DFT results

Task: estimate the PET-OMat-S (machine-learned potential) result for Ag2 Si2 Y1 (I4/mmm, No. 139).
Answer: minimum optical phonon frequency ω<sub>min</sub> at the Γ point (imaginary modes negative) 86.26 cm^-1

Task: estimate the r2SCAN result for Ge1 La4 O4 Pb3 (I4mm, No. 107) (in the unit cell of La<sub>4</sub>SnPb<sub>3</sub>O<sub>4</sub>).
Answer: minimum optical phonon frequency ω<sub>min</sub> at the Γ point (imaginary modes negative) 32.11 cm^-1

Task: estimate the rVV10 result for H2 O1 Sn2 (C2/m, No. 12).
Answer: minimum optical phonon frequency ω<sub>min</sub> at the Γ point (imaginary modes negative) 43.90 cm^-1

Task: estimate the r2SCAN result for O1 Sb2 Sr4 (I4mm, No. 107) ((001) biaxial strain, ε = -1.2%).
Answer: minimum optical phonon frequency ω<sub>min</sub> at the Γ point (imaginary modes negative) 69.35 cm^-1, average high-frequency dielectric constant 7.183 and isotropically averaged refractive index n(λ → ∞) 2.680

Task: estimate the PET-MAD-S 1.6 (machine-learned potential) result for Ti4N3 (I4/mmm).
Answer: minimum optical phonon frequency ω<sub>min</sub> at the Γ point (imaginary modes negative) 241.2 cm^-1

Task: estimate the HSE06+D3 result for Cl (I4/m, No. 87) (remark: doubtful: two programs disagree under rVV10).
Answer: minimum optical phonon frequency ω<sub>min</sub> at the Γ point (imaginary modes negative) -37.71 cm^-1

Task: estimate the HSE06 result for Mg1 P2 Rb4 (R-3m, No. 166).
Answer: minimum optical phonon frequency ω<sub>min</sub> at the Γ point (imaginary modes negative) 38.59 cm^-1

Q: What does r²SCAN+D3(BJ) give for ordered In<sub>0.75</sub>Ga<sub>0.25</sub>Se<sub>0.75</sub>S<sub>0.25</sub> (R3m, No. 160) (sheared by +4.5% between the [1-100] and [0001] axes)?
A: The minimum optical phonon frequency ω<sub>min</sub> at the Γ point (imaginary modes negative) is 11.78 cm^-1.

Q: What does r2SCAN give for Ba1 Bi1 Ca1 Si1 (Pmmm, No. 47)?
A: The minimum optical phonon frequency ω<sub>min</sub> at the Γ point (imaginary modes negative) is -32.06 cm^-1.

Task: estimate the r2SCAN result for InGa4N2As3 (R3m) (at 3 GPa).
Answer: minimum optical phonon frequency ω<sub>min</sub> at the Γ point (imaginary modes negative) 33.23 cm^-1

Q: What does LDA give for Ag2 Cd1 Sn1 Te4 (I-42m, No. 121)?
A: The minimum optical phonon frequency ω<sub>min</sub> at the Γ point (imaginary modes negative) is 23.77 cm^-1.

Q: What does r2SCAN give for CdPb4SSe4 (I-4m2)?
A: The minimum optical phonon frequency ω<sub>min</sub> at the Γ point (imaginary modes negative) is -39.38 cm^-1.